Simulation summary

LDA predicts that AlInGa4Te3S3 (space group Cm) has a heat of formation of -0.53 eV/atom.

r²SCAN+D3(BJ) predicts that Ag replacing Te (AgTe) (6-fold site) in Te4O9 (space group R-3) (on 1 of 8 sublattice sites) has an a-axis length of 9.364 Å, a cell parameter along the c axis of 14.23 Å, an average nearest-neighbor distance at the 6-coordinate dopant site of 2.033 Å and a lattice volume change on a per-atom basis of -0.725 %.

N12-SX predicts that a two-dimensional (2D) nanosheet of MnSnS4 has a computed maximum bandgap in the neighbourhood of the Fermi energy of 1.015 eV, a computed ε(lowest unoccupied) − ε(highest occupied) of 1.015 eV and a highest spin magnetic moment among all atomic sites of 2.958 Bohr magnetons.

r²SCAN+rVV10 gives a neutral Ni vacancy (VNi) (4-fold site) in Ca2Ni3GaGe4 (space group P-4m2) (30 atoms per supercell) a density of states within about 0.4 eV of the Fermi energy of 0.403 states/eV per atom.

r²SCAN+D3(BJ) gives vanadium replacing Sn in ilmenite-type CdSnO3 (on 1 of 8 sublattice sites) a substitution energy E_sub of -1.75 eV.

optB88-vdW predicts that K substituting for Ba (7-fold site) in Ba3Zn3Ga (space group P-1) (1 in 12) has a density of states within about 0.4 eV of the Fermi energy of 0.807 states/eV per atom.

r2SCAN predicts that Cs2AuCuSe2 (space group C2/m) has a volume of 38.4 Å3/atom.

v2-sregTM gives the (10-10) surface of Ru2Ir (space group P-3m1) (4.7 Å film) a work function of 5.19 eV.

r²SCAN+D3(BJ) predicts that Te replacing S (TeS) (site 4 of 4) in In3GaS4 (space group Pm) (on 1 of 16 sublattice sites) (remark: doubtful: it includes the strain energy of another functional's geometry) has a substitution energy E_sub of 1.16 eV.

HSE06 predicts that Pb substituting for Al (site 3 of 5) in Ba2Al7Ge (space group P-4m2) (1 in 28) has a density of states within about 0.4 eV of the Fermi energy of 0.229 states/eV per atom.

r2SCAN gives a Tl2Se3(010) slab (space group C2/c) (film thickness 12.6 Å) an ionization energy of 4.68 eV.

EAM (force field) predicts that Co2PdNi4 (space group R-3m) has a lowest optical-branch frequency at the BZ center (negative for an imaginary mode) of 53.71 cm^-1.

LDA predicts that In2Te (space group Cmcm) (remark: doubtful: it includes the strain energy of another functional's geometry) has a heat of formation of -0.14 eV/atom. Measurements on In2Te (phase not stated) find a formation enthalpy of -19 kcal/mol (298 K).

r²SCAN+SOC gives the (010) surface of Y2NiGe6 (space group Amm2) (7.9 Å film) a work function of 4.21 eV.

r²SCAN+D3(BJ) gives AlInSe2 (space group Cm) an incompressibility of 28 GPa.

HSE06 predicts that a ZnTiF6(11-20) slab (space group R-3) (film thickness 13.3 Å) has a computed VBM–CBM gap of 4.08 eV.

vdW-DF3-opt1 predicts that Sc substituting for Ti in Ti4Ir7Si6 (space group Im-3m) (1 in 8) (remark: doubtful: it includes the strain energy of another functional's geometry) has a substitution energy E_sub of -1.14 eV.

r2SCAN predicts that a neutral Al vacancy in InGaAl2N4 (space group I-42m) (32-atom cell) has a mean outward relaxation of the nearest neighbours around the defect of 0.397 Å and a maximum atomic displacement in the host lattice of 0.398 Å.

r²SCAN+rVV10 gives a HfNiSi(10-11) slab (space group R-3m) (film thickness 3.5 Å) a work function of 3.73 eV.

HSE06 predicts that a FrZnAs(11-20) slab (space group P-6m2) (film thickness 10.6 Å) has a surface energy of 0.25 J/m2.

PBEsol gives Fe2Bi3SbF16 (space group Cm) a net magnetic moment μ of 0.36 Bohr magnetons per atom.

r²SCAN+rVV10 predicts that Zr replacing Ti (ZrTi) in HfTiIr4Zn2 (space group P4/mmm) (on 1 of 4 sublattice sites) has a substitution energy E_sub of 0.32 eV.

PBEsol gives NiCu2Al (space group I-4m2) a volume of 11.6 Å3/atom.

r2SCAN gives a neutral As-on-Ga antisite (site 1 of 4) in Ga3NAs2 (space group Pmm2) (24-atom cell) a maximum atomic displacement in the host lattice of 0.277 Å.